Simulation summary

At the rev-vdW-DF2 level, O2 on Ru(0001) in the presence of preadsorbed EtCp (1.9 ligands/nm²) (cell cross-section 1.59 nm^2) (remark: an adsorbed state may be short-lived) shows a shortest O-Ru distance (adsorbate O, surface Ru) of 1.98 angstrom and an intra-adsorbate O–O bond length of 1.50 angstrom.